compound & symmetry & functional & remark & result \\
\hline
Ba3OSe2 & P-3m1 & WC & - & hole mass (harmonic mean over directions) 0.546 m_e \\
InScZnO4 & R3m & LMBJ & - & hole mass (harmonic mean over directions) 2.143 m_e \\
SrCaZrPbO6 & No. 146 & MS-PBEl & doubtful & hole mass (harmonic mean over directions) 1.956 m_e \\
BaPb2O3 & C2/c & AM05 & - & hole mass (harmonic mean over directions) 0.680 m_e \\
Mg2SrO3 & No. 164 & r²SCAN & - & hole mass (harmonic mean over directions) 0.871 m_e; shear modulus (Hill average) 79.86 GPa; Young's modulus (Hill average) 199.1 GPa; elastic constant C11 220.3 GPa; elastic constant C12 90.03 GPa \\
Mg2Hf3GeO10 & No. 8 & PBEsol & doubtful & hole mass (harmonic mean over directions) 1.079 m_e \\
Sb3GaP4 & P3m1 & r²SCAN & - & hole mass (harmonic mean over directions) 0.307 m_e \\
Ag2LaYSe4 & No. 10 & MGGAC & doubtful & hole mass (harmonic mean over directions) 0.583 m_e \\
RbAlC2O6 & No. 148 & r²SCAN & doubtful & hole mass (harmonic mean over directions) 4.160 m_e \\
In2PbI5Cl & No. 1 & r²SCAN & doubtful & hole mass (harmonic mean over directions) 1.854 m_e \\
K2TlInCl8 & I-4 & PBEsol & doubtful & hole mass (harmonic mean over directions) 2.502 m_e \\
SrAl2O4 (strontium aluminate) & No. 227 & PBEsol & - & hole mass (harmonic mean over directions) 1.978 m_e; shear modulus (Hill average) 34.10 GPa; Young's modulus (Hill average) 95.45 GPa; elastic constant C11 174.9 GPa; elastic constant C12 149.9 GPa \\
ZnIn4P4Se & R3m & PBEsol & - & hole mass (harmonic mean over directions) 0.144 m_e; shear modulus (Hill average) 30.91 GPa; Young's modulus (Hill average) 80.11 GPa; elastic constant C11 114.2 GPa; elastic constant C12 45.07 GPa \\
K5PS & No. 123 & PBEsol & doubtful: two programs disagree under PBEsol & hole mass (harmonic mean over directions) 0.977 m_e \\
Sr4S2BrCl3 & No. 8 & r²SCAN & - & hole mass (harmonic mean over directions) 1.314 m_e \\
BSiSbN4 & No. 146 & MS0 & - & hole mass (harmonic mean over directions) 1.545 m_e \\